Within HSE06 on r2SCAN+rVV10 geometries, a substrate-free Hf0.5Zr0.5O2 film 6 cation layers thick, cut parallel to the (100) plane of the antipolar Pbca crystal (hkl relative to a 10.0 Å × 5.2 Å × 5.1 Å cell, alternating Hf and Zr cation planes, each surface covered with 2 HCl per 27 Å² cell) (remark: this method missed its lab check; sensitive to the arrangement of H; the k-mesh can miss a band edge) is found to have an ionisation energy from the bulk band edge (mean of both faces) of 9.65 eV.
Within r2SCAN+rVV10, a free-standing (110) film of 6 cation layers cut from tetragonal (P42/nmc) ZrO2 (indexed on a 3.6 × 3.6 × 5.2 Å cell, with 1 HCl taken up on each face per 26 Å² cell) (remark: the same calculation in HSE06 missed its lab check; it may have no barrier to the lower form; sensitive to the arrangement of H; only metastable; the k-mesh can miss a band edge) is found to have an E_vac − E_VBM(bulk) on the side with the higher vacuum level of 7.91 eV and an E_vac − E_VBM(bulk) on the side with the lower vacuum level of 7.78 eV.
a substrate-free HfO2 film 8 cation layers thick, cut parallel to the (101) plane of the non-polar Pbcn crystal (Miller indices referred to a 4.9 × 5.7 × 5.2 Å cell, 2 H2O adsorbed per 41 Å² surface cell on each side) was studied in one-shot HSE06 on r2SCAN+rVV10 orbitals and geometries (remark: not checked against measurements; sensitive to the arrangement of H; the k-mesh can miss a band edge), where its energy from the valence band maximum to the vacuum level (average of both surfaces) equals 7.73 eV, its electron affinity referenced to the mean vacuum level of the two surfaces equals 1.17 eV and its calculated Eg (counting any surface states) equals 6.56 eV.